DFT results

Q: What does r²SCAN give for Nb3Ta4Ba2O8S2 in I4/mmm, no. 139?
A: The average surface energy of the equilibrium crystal shape is 0.61 J/m^2, the area fraction of the dominant facet family in the Wulff shape is 70 %, the flatness of the Wulff construction is 4.48, the elongation of the equilibrium morphology is 1, the Wadell sphericity of the Wulff polyhedron is 0.63 and the energy of formation for a particle 5 nanometres in size is -2.281 eV/atom.